First-principles data

crystal, space group, functional, result
GaCuBr₄, P-42c, DD-r²SCANH with spin-orbit coupling, energy by which the lowest direct gap exceeds the band gap with the DD-r2SCANH functional 0.00 eV
Cd2SeS, I-42d, DFT-HSE06, "computed smallest direct band-gap energy Eg,dir 1.75 eV; computed band gap with SOC 1.67 eV; mass per unit volume 5.14 g cm⁻³; energy relative to competing phases 5 meV atom⁻¹"
SrIn2O4, Fd-3m, DFT-r2SCAN, mass per unit volume 5.96 g cm⁻³; energy relative to competing phases 60 meV atom⁻¹; cohesive energy Ec 4.75 eV per atom
Mo₂Sc₅C₇, Imm2, DFT-r2SCAN, mass per unit volume 5.02 g cm⁻³; energy relative to competing phases 93 meV atom⁻¹; cohesive energy Ec 6.51 eV per atom; DOS(EF) 0.29 per eV per atom